Q: What does r²SCAN give for Sr2MgAl3Ge4 [P-4m2]?
A: The real part of the dielectric function at 633 nm is 12 and the imaginary permittivity ε″ at 633 nm is 13.

Q: What does r²SCAN+rVV10 give for Ca2SnAs2 [P4/mbm]?
A: The real part of the dielectric function at 633 nm is 3.1 and the imaginary permittivity ε″ at 633 nm is 17.